r2SCAN-D4//ωB97X-D3(BJ) predicts that the gas-phase protolysis Ir(acac)(CO)2 + HI → IrI(CO)2 + Hacac (Hacac: acetylacetone (enol), acac: acetylacetonate) (remark: the same calculation in ωB97M-V missed its lab check on activation energies; the saddle lies below the separated products) has an activation enthalpy at 298 K (from separated reactants, singlet path) of 48.2 kJ/mol.

PBE0-D3(BJ)//ωB97X-D3(BJ) gives the protonolysis reaction Zn(C₂H₅)₂ + (CH₃)₂NNH₂ → Zn(CH₃N(CH₃)NH)(C₂H₅) + C₂H₆ in the gas phase (remark: the same calculation in ωB97M-V missed its lab check on activation energies) an activation enthalpy at 298 K (from separated reactants, singlet path) of 79.7 kJ/mol.

r2SCAN-D4//PBE0-D3(BJ) predicts that the gas-phase reaction SnCl3(NHEt) → SnCl3(NH2) + C2H4 (remark: not checked against measurements) has an activation enthalpy at 298 K (one step) of 240.3 kJ/mol.

CCSD(T)//ωB97X-D3(BJ) gives the gas-phase reaction between MoO₂F₂ and N₂H₄ yielding the addition product MoO(NH₂NH)(OH)F₂ (remark: not checked against measurements; its basis overbinds saddles with such heavy atoms, so the barrier is probably too low) an activation enthalpy at 298 K (from separated reactants, singlet path) of 56.3 kJ/mol.

r2SCAN-D4//ωB97X-D3(BJ) predicts that the gas-phase reaction WF6 + SiH(NH2)3 → WHF5 + SiF(NH2)3 (second reactant: a molecular model of a hydride on nitride; surface modeled: silicon nitride) (remark: not checked against measurements; part of the path wasn't followed, so the barrier may be higher) has an activation enthalpy at 298 K (from separated reactants, singlet path) of 39.4 kJ/mol.

ωB97M(2)//PBE0-D3(BJ) predicts that the gas-phase reaction Zr(NEt2)4 + H2O → Zr(NEt2)3(OH) + HNEt2 (remark: not checked against measurements; the reactants first form a complex; the barrier from the reactants' complex may be much higher) has an activation enthalpy at 298 K (one step, from separated reactants) of -20.2 kJ/mol.

ωB97M-V//PBE0-D3(BJ) in PySCF predicts that the gas-phase reaction SiH2Br2 + NH3 → SiH2Br(NH2) + HBr (remark: not checked against measurements; the barrier from the reactants' complex may be much higher) has an activation enthalpy at 298 K (one step, from separated reactants) of 21.4 kJ/mol.

RPBE//PBE0-D3(BJ) predicts that the gas-phase reaction Al(N(CH3)2)3 → AlH(N(CH3)2)2 + CH3NCH2 (remark: the same calculation in ωB97M-V missed its lab check on main-group barriers) has an activation enthalpy at 298 K (one step) of 157.4 kJ/mol.

CCSD(T)//PBE0-D3(BJ) predicts that the gas-phase reaction Sn(tBu)(NMe2)3 + H2O → Sn(tBu)(NMe2)2(OH) + HNMe2 (remark: not checked against measurements; the reactants first form a complex; the barrier from the reactants' complex may be much higher) has an activation enthalpy at 298 K (one step, from separated reactants) of -2.3 kJ/mol.

PBE0-D3(BJ) predicts that the gas-phase reaction Si3H8 → Si(SiH3)2 + H2 (remark: the same calculation in ωB97M-V missed its lab check; the saddle lies below the separated products) has an activation enthalpy at 298 K (one step) of 189.7 kJ/mol and an activation entropy at 298 K and 1 bar (one step) of 5 J/(mol K).

RPBE//PBE0-D3(BJ) gives the gas-phase reaction AlH2(dmap) → AlH(CH3N(CH3)CH2CH(CH2)O) + H2 (dmap: 1-dimethylamino-2-propoxide) (remark: the same calculation in ωB97M-V missed its lab check on main-group barriers) an activation enthalpy at 298 K (one step) of 234.8 kJ/mol.

optB88-vdW//PBE0-D3(BJ) gives the gas-phase reaction Al(N(CH3)2)2(dmap) → Al(CH3N(CH3)CH2CH(CH2)O)(N(CH3)2) + HN(CH3)2 (dmap: 1-dimethylamino-2-propoxide) (remark: the same calculation in ωB97M-V missed its lab check on main-group barriers) an activation enthalpy at 298 K (one step) of 205.4 kJ/mol.